{"compound": "Si3Se4", "space_group": "Pbam", "system": "+1.6% uniaxial strain along [010]", "method": "HSE06", "calculated VBM–CBM gap [eV]": 0.00}
{"compound": "Mn₂V₃TaTi₄", "space_group": "Amm2", "method": "r2SCAN", "calculated VBM–CBM gap [eV]": 0.00}
{"compound": "InFeF₆", "space_group": "R-3", "method": "HSE06", "remark": "not the ground state", "calculated VBM–CBM gap [eV]": 5.03}
{"compound": "Ge₇S₂Se₂Te₃", "space_group": "R-3m", "method": "LDA", "calculated VBM–CBM gap [eV]": 0.22}